{"formula": "Pb2Si", "sg": "Imm2", "case": "+1.5% uniaxial strain along [100], other dimensions held", "xc": "MACE-MPA-0 (machine-learned potential)", "strain energy per atom [meV/atom]": 1.164, "applied uniaxial stress (σ > 0 for tension) [GPa]": 0.729}
{"formula": "CuGaW2O8", "sg": "P2", "case": "-1% uniaxial strain along [100]", "xc": "DFT (PBE)", "strain energy per atom [meV/atom]": 0.639, "applied uniaxial stress (σ > 0 for tension) [GPa]": -1.646}
{"formula": "Cd3HgS2Se2", "sg": "Pmm2", "case": "+0.75% biaxial strain in the (100) plane", "xc": "MACE-MPA-0 (machine-learned potential)", "strain energy per atom [meV/atom]": 0.694, "average of the two in-plane principal stresses (tension taken as positive) [GPa]": 0.520}
{"formula": "Ti2CoCu", "sg": "#123", "case": "ε_biax = -1% in the (100) plane", "xc": "SevenNet-0 (machine-learned potential)", "strain energy per atom [meV/atom]": 0.119, "average of the two in-plane principal stresses (tension taken as positive) [GPa]": -0.147}
{"formula": "Zr4C3N", "sg": "#166", "case": "ε_biax = -0.75% in the (0001) plane", "xc": "PET-OMAD-S (machine-learned potential)", "strain energy per atom [meV/atom]": 1.914, "average of the two in-plane principal stresses (tension taken as positive) [GPa]": -3.312}
{"formula": "Sr2TiNbO6", "sg": "#123", "case": "+2.4% [110] uniaxial strain, lateral dimensions fixed", "xc": "PET-MAD-S 1.6 (machine-learned potential)", "strain energy per atom [meV/atom]": 6.611, "applied uniaxial stress (σ > 0 for tension) [GPa]": 6.894}
{"formula": "CoNiSi2", "sg": "#31", "case": "under +1.12% shear between [001] and [010]", "xc": "SevenNet-l3i5 (machine-learned potential)", "remark": "doubtful: it relaxed to a cell whose proportions differ from the given one's by over 8%", "strain energy per atom [meV/atom]": 0.288, "τ [GPa]": 0.717}
{"formula": "GdAlO3", "sg": "#167", "case": "+3% [1-100] uniaxial strain, lateral dimensions fixed", "xc": "rigid-ion Morse (force field)", "remark": "doubtful: the cells may differ in a second way, such as a distortion that only some of them made, so their differences needn't come from the stated change", "strain energy per atom [meV/atom]": 5.650, "applied uniaxial stress (σ > 0 for tension) [GPa]": 8.002}
{"formula": "Ir2Pd", "sg": "#139", "case": "ε_biax = -1.6% in the (001) plane", "xc": "PET-OMat-S (machine-learned potential)", "strain energy per atom [meV/atom]": 9.996, "average of the two in-plane principal stresses (tension taken as positive) [GPa]": -7.028}
{"formula": "Ruddlesden-Popper Sr2ZrO4", "sg": "#139", "case": "uniaxially strained by -2.4% along [001]", "xc": "PET-OMAD-S (machine-learned potential)", "strain energy per atom [meV/atom]": 5.747, "applied uniaxial stress (σ > 0 for tension) [GPa]": -5.098}
{"formula": "BiCoO3", "sg": "#161", "case": "ε_biax = -1% in the (0001) plane", "xc": "DFT-LDA", "strain energy per atom [meV/atom]": 2.434, "average of the two in-plane principal stresses (tension taken as positive) [GPa]": -3.573}
{"formula": "InGaN2", "sg": "P3m1", "case": "+3% biaxial strain in the (11-20) plane, other dimensions held", "xc": "DFT (PBEsol)", "strain energy per atom [meV/atom]": 25.50, "average of the two in-plane principal stresses (tension taken as positive) [GPa]": 9.741}
{"formula": "HfZrO4", "sg": "P-4m2", "case": "-1.5% biaxial strain in the (100) plane", "xc": "r2SCAN meta-GGA", "strain energy per atom [meV/atom]": 4.890, "average of the two in-plane principal stresses (tension taken as positive) [GPa]": -4.809}
{"formula": "Si7Ge", "sg": "#215", "case": "ε_biax = -2.4% in the (001) plane", "xc": "r2SCAN meta-GGA", "strain energy per atom [meV/atom]": 13.93, "average of the two in-plane principal stresses (tension taken as positive) [GPa]": -4.663}
{"formula": "portlandite (CaH2O2)", "case": "ε_biax = +3% in the (0001) plane", "xc": "r²SCAN+D4", "strain energy per atom [meV/atom]": 7.153, "average of the two in-plane principal stresses (tension taken as positive) [GPa]": 3.927}
{"formula": "GaAlO3", "sg": "#161", "case": "ε_biax = -1.2% in the (0001) plane", "xc": "PET-OMat-S (machine-learned potential)", "strain energy per atom [meV/atom]": 4.042, "average of the two in-plane principal stresses (tension taken as positive) [GPa]": -5.914}
{"formula": "WMoO6", "sg": "#4", "case": "under biaxial strain of +2.4% in the (001) plane, other dimensions fixed", "xc": "DFT (PBEsol)", "strain energy per atom [meV/atom]": 8.566, "average of the two in-plane principal stresses (tension taken as positive) [GPa]": 4.348}
{"formula": "CdZnSi2O6", "sg": "#146", "case": "uniaxially strained by +1.5% along [1-100]", "xc": "DFT (PBEsol)", "strain energy per atom [meV/atom]": 1.965, "applied uniaxial stress (σ > 0 for tension) [GPa]": 4.289}
{"formula": "rock-salt ZnO", "sg": "Fm-3m", "case": "+1.5% shear strain between [110] and [001]", "xc": "PBE+D3(BJ)", "strain energy per atom [meV/atom]": 0.570, "τ [GPa]": 1.250}
{"formula": "Sc3AlN4", "sg": "#123", "case": "+2.4% [110] uniaxial strain, lateral dimensions fixed", "xc": "PET-OMAD-S+D3(BJ) (machine-learned potential)", "strain energy per atom [meV/atom]": 7.655, "applied uniaxial stress (σ > 0 for tension) [GPa]": 9.362}
{"formula": "Ag11CuSn4", "sg": "#42", "case": "ε_biax = -1.5% in the (010) plane", "xc": "PET-OMAD-S (machine-learned potential)", "strain energy per atom [meV/atom]": 2.746, "average of the two in-plane principal stresses (tension taken as positive) [GPa]": -1.572}
{"formula": "Sc5InN6", "sg": "#65", "case": "ε_biax = -1% in the (001) plane", "xc": "DFT (PBEsol)", "strain energy per atom [meV/atom]": 3.364, "average of the two in-plane principal stresses (tension taken as positive) [GPa]": -4.623}
{"formula": "Pb3SnO4", "sg": "#6", "case": "ε_biax = -2% in the (001) plane", "xc": "rev-vdW-DF2", "strain energy per atom [meV/atom]": 5.605, "average of the two in-plane principal stresses (tension taken as positive) [GPa]": -2.209}
{"formula": "MgZn3O4", "sg": "#25", "case": "uniaxially strained by +0.8% along [100]", "xc": "DFT (PBE)", "strain energy per atom [meV/atom]": 0.260, "applied uniaxial stress (σ > 0 for tension) [GPa]": 0.925}
{"formula": "HfSnS4", "sg": "#164", "case": "uniaxially strained by +1% along [11-20]", "xc": "PBE+D3(BJ)", "strain energy per atom [meV/atom]": 0.859, "applied uniaxial stress (σ > 0 for tension) [GPa]": 1.231}
{"formula": "Li5TaO5", "sg": "#12", "case": "uniaxially strained by -0.8% along [100]", "xc": "DFT (PBE)", "strain energy per atom [meV/atom]": 0.373, "applied uniaxial stress (σ > 0 for tension) [GPa]": -1.159}
{"formula": "SnGe3", "sg": "P3m1", "case": "-2.4% uniaxial strain along [0001]", "xc": "GFN1-xTB (tight binding)", "strain energy per atom [meV/atom]": 4.519, "applied uniaxial stress (σ > 0 for tension) [GPa]": -2.376}
{"formula": "Ge2Si", "sg": "I-4m2", "case": "-1% biaxial strain in the (001) plane", "xc": "r2SCAN meta-GGA", "strain energy per atom [meV/atom]": 2.370, "average of the two in-plane principal stresses (tension taken as positive) [GPa]": -1.636}
{"formula": "PdNb2Te6", "case": "2D sheet, isotropic in-plane strain of +1.5%", "xc": "PET-OMAD-S (machine-learned potential)", "strain energy per atom [meV/atom]": 3.046, "mean in-plane 2D stress (positive = tensile) [N/m]": 0.829}
{"formula": "Au4Ag", "sg": "#12", "case": "uniaxially strained by +0.5% along [010]", "xc": "PET-OMAD-S (machine-learned potential)", "strain energy per atom [meV/atom]": 0.117, "applied uniaxial stress (σ > 0 for tension) [GPa]": 0.413}
{"formula": "LiAg3Cl2Br2", "sg": "P4mm", "case": "+2% uniaxial strain along [100]", "xc": "PET-OMAD-S (machine-learned potential)", "strain energy per atom [meV/atom]": 0.722, "applied uniaxial stress (σ > 0 for tension) [GPa]": 0.547}
{"formula": "Au7Cu3", "sg": "C2", "case": "-1.5% biaxial strain in the (100) plane", "xc": "SevenNet-l3i5 (machine-learned potential)", "strain energy per atom [meV/atom]": 2.890, "average of the two in-plane principal stresses (tension taken as positive) [GPa]": -1.825}